formula; space group; method; net magnetic moment [μB/atom]
Fe₂Co₂Al; #166; LDA; 1.4
Co₄PdSi₅; #83; r²SCAN; 0.2